First-principles data

[rMS-RPBEl] Mg5Bi in P-62m, (10-10) surface, 4.8 Å film: theoretical band gap = 0.00 eV
[MVS] Sc6Al2CN in Fm-3m, neutral Sc-on-Al antisite, 40-atom supercell: density of states within about 0.4 eV of the Fermi level = 0.422 states/eV per atom
[PET-OMat-S+D3(BJ) (machine-learned potential)] ScHI2 in R3m: bulk modulus = 30 GPa
[GAM] Zr3PtCu2Al3 in P-62m, (10-10) surface plane, 22.7 Å slab: density of states within about 0.2 eV of the Fermi level = 0.663 states/eV per atom
[vdW-DF2] KB2SbO6 in R-3, substitutional Mo impurity at the Sb site, site fraction 1/4: theoretical gap between filled and empty levels = 0.411 eV
[DFT (r2SCAN)] YAu2Al2 in I4/mmm, neutral Al vacancy, 25-atom cell, from the pure elements: formation energy = 1.75 eV
[DFT (LDA)] Np3Se4 in I-43d: density of states within about 0.4 eV of the Fermi level = 2.705 states/eV per atom, spin polarisation near the Fermi level = 92.10 %, largest spin moment on one atom = 3.754 μB
[MACE-MPA-0 (machine-learned potential)] Sr2IrZn in R3m, (11-20) surface, 10.8 Å film: surface energy = 0.62 J/m2
[DFT (PBEsol)] Fe2CoPdNi2 in C2/m, (100) surface, 15.1 Å film: work function = 4.42 eV
[hybrid DFT (HSE06)] half-Heusler ThRhSb, (1 1 0) surface plane, 7.0 Å slab: theoretical band gap = 0.30 eV
[DFT (PBEsol)] FeCo3Pd3 in Imm2, (1 0 0) surface plane, 5.3 Å slab: density of states within about 0.2 eV of the Fermi level = 1.111 states/eV per atom, spin polarisation near the Fermi level = -75.45 %, largest spin moment on one atom = 3.047 μB
[WC] Hf3Ti4N7 in I4mm (remark: doubtful: it includes the strain energy of another functional's geometry): formation energy = -2.16 eV/atom
[r2SCAN+rVV10+SOC] Ag2CuIn4 in C2/m, (001) surface, 16.2 Å film (remark: doubtful: it includes the strain energy of another functional's geometry): surface energy = 0.89 J/m2
[LDA (VWN)] CaPd4Ga6 in P-6m2: density of states within about 0.4 eV of the Fermi level = 0.363 states/eV per atom
[DFT (r2SCAN)] Hf2Mn3Ge in P63/mmc, (10-10) surface plane, 4.3 Å slab (remark: doubtful: the cell isn't fully relaxed): surface energy = 2.06 J/m2
[HSE03] MgZr3Rh4 in R-3m, (11-20) surface, 9.1 Å film (remark: doubtful: it includes the strain energy of another functional's geometry): surface energy = 1.51 J/m2